amorphous Sb18As13Te56.6Se12.4 was studied in r2SCAN+D3 (remark: a learned potential made the glass), where its energy of formation equals 0.0307 eV atom⁻¹. Ge₁₆S₈₄ glass (at.%) was studied in r2SCAN+D3 (remark: a learned potential made the glass), where its energy of formation equals -0.0974 eV atom⁻¹. Ge₁₄As₂₇Te₅₉ glass (at.%) was studied in r2SCAN+D3 (remark: a learned potential made the glass), where its energy of formation equals 0.0889 eV atom⁻¹. Within r2SCAN meta-GGA, amorphous Al55Sr31Si14 oxide (remark: a learned potential made the glass) is found to have an energy of formation of -3.175 eV atom⁻¹. amorphous Ge33Si17Ga6Se44 was studied in r2SCAN+D3 (remark: a learned potential made the glass), where its energy of formation equals -0.162 eV atom⁻¹. Within r2SCAN meta-GGA, SiO₂–TiO₂ glass (90 mol% SiO₂, 10 mol% TiO₂) (remark: a learned potential made the glass) is found to have an energy of formation of -2.937 eV atom⁻¹. Within r2SCAN meta-GGA, Si₀.₆₅Al₀.₂₉Y₀.₀₆O₀.₉₁N₀.₆₁ glass (remark: a learned potential made the glass) is found to have an energy of formation of -2.193 eV atom⁻¹. Ge₂₂Si₁₁Te₂₂.₁S₄₄.₉ glass (at.%) was studied in r2SCAN+D3 (remark: a learned potential made the glass), where its energy of formation equals -0.281 eV atom⁻¹.